Computed values

1. otherwise hydrogen-terminated Si(110) surface, reaction SiH2Br2(g) → SiH2Br* + Br* (dissociative adsorption) at two bonded surface atoms (bare Si and bare Si), 1.25 nm² supercell: transition-state theory on HSE06-D3(BJ)//r²SCAN+rVV10 (remark: r2SCAN+rVV10 missed its lab check on barriers) common logarithm of the reaction rate in s⁻¹ per open site under 1 Torr of reactant gas at 600 °C 4.1, common logarithm of the reaction rate in s⁻¹ per open site under 1 Torr of reactant gas at 800 °C 3.6, common logarithm of the reaction rate in s⁻¹ per open site under 1 Torr of reactant gas at 1000 °C 3.2
2. a 4-atom In cluster on bare α-Al2O3(0001), lowest form found, unreacted with the surface: DFT-PBEsol (remark: the same calculation in r2SCAN+rVV10 missed its lab check; the flat form isn't level) −E_form per atom of the adsorbed cluster, relative to isolated adatoms (positive = stable) 0.58 eV, energy required to detach a single atom from the cluster onto the bare surface as an isolated adatom 1.16 eV, E_b/n relative to isolated gas-phase atoms (positive = bound) 2.20 eV, energy to split into supported clusters of 2 and 2 atoms 0.65 eV